First-principles data

With DFT (r2SCAN), we obtain for C2 In1 Nb4 Se1 (No. 187) a basal-plane resistivity due to electron-phonon scattering at 300 K of 23.38 uOhm cm, a phonon-limited resistivity along the c axis at 300 K of 106.2 uOhm cm, an EPC constant λ of 0.569 and a mean free path le of conduction electrons at 300 K of 4.723 nm. Calculations on Bi2 Mg1 Na2 Sr1 (No. 115) with hybrid DFT (HSE06) yield a theoretical band-gap energy of 0.52 eV. With PBEsol+SOC, we obtain for rock-salt nickel monoxide (remark: not the ground state) a theoretical band-gap energy of 0.00 eV. As measured, NiO (Fm-3m) has a band gap of 4.0 eV (NaCl type, approximate experimental value). Calculations on KBrCl2 (R-3m) with DFT (LDA) yield a V/N of 25.3 Å^3/atom. With PET-MAD-S 1.6 (machine-learned potential), we obtain for Os1 P1 Ta1 (No. 189) (remark: without LO-TO splitting) a highest optical phonon frequency at Γ of 412 1/cm. With DFT (r2SCAN), we obtain for NaInTe2 (P-4m2) an electron effective mass of 0.17 m₀. Calculations on lead(II) telluride (PbTe) (No. 194) (-1.2% biaxial strain in the (11-20) plane) with DFT (r2SCAN) yield a strain-induced change in total energy of 2.107 meV per atom and an average in-plane normal stress (+ tensile, − compressive) of -0.790 GPa. Calculations on CaSn2Se3 (Immm) with DFT (PBEsol) yield a hole conductivity effective mass (directional harmonic mean) of 0.123 m₀, a G_Hill of 29.59 GPa, an isotropic Young's modulus in the Voigt–Reuss–Hill (VRH) scheme of 75.14 GPa, a ν (Hill average) of 0.270 and a longitudinal wave velocity of the polycrystalline aggregate of 4.163 km s⁻¹.